Formula	Space group	System	Method	Smallest-magnitude principal value of the ¹⁷O hyperfine tensor [MHz]	Intermediate-magnitude principal value of the ¹⁷O hyperfine tensor [MHz]	¹⁷O HFC principal value Aii (greatest in magnitude) [MHz]	Core-polarization contribution to the ¹⁷O isotropic hyperfine coupling constant [MHz]
monoclinic HfO2	P21/c	Pd on Hf's site, charge -1, spin 1/2, about C1 symmetry, nucleus: O with 3 Hf at 2.14 to 2.29 Å and 1 Pd at 2.19 Å, 2.19 Å from the atom with the most spin	HSE06	-9.05	-9.19	-16.5	1.36